First-principles data

non-crystalline In–Ga–Zn oxide with [In]:[Ga]:[Zn] = 1:1:2, O atom (bonded to 1 In and 2 Ga; 2.78 Å from the defect) at an O vacancy holding one H (charge -1; as H on metal; the missing O was bonded to 1 Ga and 2 Zn; nearest metals Ga at 1.8 Å, Zn at 2.0 Å, Zn at 2.6 Å, Zn at 3.2 Å and Zn at 3.7 Å); r2SCAN (remark: such values missed their lab check; a learned potential made the glass; it may ionize in a larger cell; metals trap two of the electrons, and in HSE06 such forms are almost never as stable as charge +1; includes a lasting rearrangement of the glass); ¹⁷O NMR quadrupolar coupling parameter C_Q 5.86 MHz; asymmetry ηQ of the quadrupole coupling tensor 0.66
post-reaction complex of the ligand exchange MoOF₄ + AlH₃ → MoH(O)F₃ + AlH₂F in the gas phase, 2S+1 = 1; ωB97M-V//ωB97X-D3(BJ) (ωB97X-V for some structures) (remark: not checked against measurements); H(298 K) − ΣH(free reactants, 298 K) -243.4 kJ mol⁻¹
AgTaO3 (R-3c); LDA (remark: the same calculation in r2SCAN+rVV10 missed its lab check; the soft mode is very sensitive to the pseudopotentials); static relative permittivity (at 0 K) 221.0
wurtzite AlN with Sc on 8.33% of the cation sites, (0001) film at +1% biaxial strain, one quasi-random Al44Sc4N48 cell; HSE06 on r²SCAN+rVV10 geometries (remark: this method missed its lab check); calculated energy band gap (counting any defect levels) 5.27 eV